DFT results

- SrAgScSe2S [Cmcm]: r²SCAN nearest neighbours (Ag–S) 2.49 Å, nearest neighbours (Ag–Se) 2.56 Å, nearest neighbours (Sc–S) 2.76 Å, nearest neighbours (Sr–S) 3.00 Å
- SmCoSi3 [I4mm]: r²SCAN nearest neighbours (Co–Si) 2.23 Å, nearest neighbours (Sm–Si) 2.98 Å
- C6H16Cl2N2O3 [P21]: r²SCAN+rVV10 nearest neighbours (H–O) 0.98 Å, nearest neighbours (H–N) 1.04 Å, nearest neighbours (C–H) 1.09 Å, nearest neighbours (H–Cl) 2.05 Å
- Hf3CoN [Cmcm]: r²SCAN nearest neighbours (Hf–N) 2.26 Å, nearest neighbours (Hf–Co) 2.60 Å
- K2MnVBr6 [P21/c]: r²SCAN+U+rVV10 nearest neighbours (V–Br) 2.66 Å, nearest neighbours (Mn–Br) 2.68 Å, nearest neighbours (K–Br) 3.23 Å
- CoPd5Te [P4/mmm]: r²SCAN nearest neighbours (Pd–Te) 2.68 Å, nearest neighbours (Co–Pd) 2.73 Å, nearest neighbours (Pd–Pd) 2.73 Å
- Cu5MnBr12 [C2/m]: r²SCAN+U+rVV10 nearest neighbours (Cu–Br) 2.42 Å, nearest neighbours (Mn–Br) 2.59 Å
- ZnNb6S8 [P-3]: r²SCAN nearest neighbours (Nb–S) 2.46 Å, nearest neighbours (Zn–S) 3.19 Å
- Li4CrReO6 [C2]: r²SCAN+U nearest neighbours (Re–O) 1.94 Å, nearest neighbours (Cr–O) 1.99 Å, nearest neighbours (Li–O) 2.04 Å
- TlVCl2F [P4/mmm]: r²SCAN+U nearest neighbours (V–F) 2.05 Å, nearest neighbours (V–Cl) 2.54 Å, nearest neighbours (Tl–Cl) 3.27 Å
- HfTiNbAu [P4mm]: r²SCAN nearest neighbours (Ti–Nb) 2.79 Å, nearest neighbours (Ti–Au) 2.88 Å, nearest neighbours (Hf–Nb) 2.91 Å
- HgBe2In2I6 [P-1]: r²SCAN+rVV10 nearest neighbours (Be–I) 2.36 Å, nearest neighbours (Hg–In) 3.10 Å
- K3La2HoTe6 [C2/m]: r²SCAN+rVV10 nearest neighbours (Ho–Te) 3.10 Å, nearest neighbours (La–Te) 3.23 Å, nearest neighbours (K–Te) 3.47 Å
- LiPbInO4 [Imma]: r²SCAN nearest neighbours (Li–O) 2.13 Å, nearest neighbours (Pb–O) 2.17 Å, nearest neighbours (In–O) 2.19 Å
- Sc3Zr3FeSb2 [P-62m]: r²SCAN nearest neighbours (Zr–Fe) 2.65 Å, nearest neighbours (Zr–Sb) 3.03 Å, nearest neighbours (Sc–Sb) 3.05 Å
- Sc6MnGa2 [P-62m]: r²SCAN nearest neighbours (Sc–Mn) 2.72 Å, nearest neighbours (Sc–Ga) 2.94 Å
- CoIr [R-3m]: r²SCAN nearest neighbours (Co–Ir) 2.60 Å
- Zn3Ga12Al [P-1]: r²SCAN nearest neighbours (Zn–Ga) 2.67 Å, nearest neighbours (Ga–Ga) 2.68 Å, nearest neighbours (Ga–Al) 2.73 Å
- MgTa2Ir2 [P4/mbm]: r²SCAN nearest neighbours (Ta–Ir) 2.67 Å, nearest neighbours (Mg–Mg) 2.96 Å
- YAg4Au [F-43m]: r²SCAN nearest neighbours (Ag–Ag) 2.72 Å, nearest neighbours (Ag–Au) 3.20 Å, nearest neighbours (Y–Ag) 3.20 Å
- Li6GeO4Br2 [F-43m]: r²SCAN nearest neighbours (Ge–O) 1.77 Å, nearest neighbours (Li–O) 1.87 Å, nearest neighbours (Li–Br) 2.46 Å
- Hg2V3Br8 [C2/m]: r²SCAN+U+rVV10 nearest neighbours (V–Br) 2.52 Å, nearest neighbours (Hg–Br) 3.63 Å
- Zr5In3Se [P63/mcm]: r²SCAN nearest neighbours (Zr–Se) 2.69 Å, nearest neighbours (Zr–In) 3.00 Å
- Cu7Ti10S20 [Cm]: r²SCAN nearest neighbours (Cu–S) 2.18 Å, nearest neighbours (Ti–S) 2.38 Å